Computed values

When a pair of carbon and hydrogen interstitials in cobalt (space group Fm-3m) (108-site supercell, 2.54 Å apart, sharing 2 host neighbours, C beside 6 Co, H beside 6 Co) is calculated with r2SCAN, the excess relaxation volume of the pair over the two separated defects combined is -0.3 Å^3, the largest displacement among the host lattice atoms is 0.12 Å, the Bader charge on C is -0.95 e, the closest C-Co contact is 1.85 Å, the Bader charge on H is -0.32 e and the closest H-Co contact is 1.79 Å.
We ran RPBE//rev-vdW-DF2 on the surface reaction CH2CHCH(ad) → C2H2(ad) + CH2(ad) on Si-terminated NiSi2(111) after deposition of 15.6 Si atoms/nm² (1.15 nm² cell) (remark: the barrier may be too high, as the path starts above the reactants' lowest state; the surface itself rearranges) and found that its change in apparent activation energy relative to the clean surface, both measured from the gas phase is -0.04 eV.
When an ordered monolayer of the silanetriol C18H40O3Si (O-H* + R-Si(OH)3 → O-Si(OH)2R* + H2O, R = octadecyl) on hydroxylated monoclinic-phase HfO2 (001), bridging OH density 7.6 per nm² (3.79 molecules per nm², 1 per cell) is calculated with r²SCAN+rVV10 on rev-vdW-DF2 geometries (remark: not checked against measurements; the silanes aren't cross-linked), the SAM formation energy per molecule vs the unfunctionalized surface and gas-phase precursor (negative if exothermic) is -2.67 eV.
We ran r2SCAN on a Zn atom (bonded to 4 O at 1.89 to 2.05 Å) in a-In-Zn-O (cation ratio In:Zn = 1:3) (defect-free, quenched sample 7) (remark: such values missed their lab check; a learned potential made the glass) and found that its ⁶⁷Zn C_Q is -22.9 MHz and its electric-field-gradient (EFG) asymmetry η is 0.65.